[rev-vdW-DF2] MeCp adsorbed on Rh(211): minimum adsorbate–surface C–Rh distance = 2.17 Å, longest intra-adsorbate C-C bond length = 1.50 Å